NiTaO4 [I4_1md] by DFT (PBEsol) (remark: doubtful) → me* 2.09 m_0
layered perovskite strontium pyroniobate [Cmc2_1] by r2SCAN meta-GGA → me* 1.07 m_0
La6Mn2InGaS14 [P3] by r2SCAN+rVV10 (remark: not the ground state; doubtful) → me* 1.70 m_0
Ag2HgSnS3Te [Cm] by HISS → me* 0.13 m_0
Tl4Ga4S6TeSe [Cm] by DFT (PBEsol) → me* 0.21 m_0
Cu2ZrSTe2 [C2/m] by DFT-LDA (remark: doubtful: the gap is so narrow that the bands may be inverted) → me* 1.25 m_0
Cu2CdSiS2Se2 [Fmm2] by HISS → me* 0.20 m_0
Mg2Al3GaTe8 [C2] by DFT (PBEsol) → me* 0.38 m_0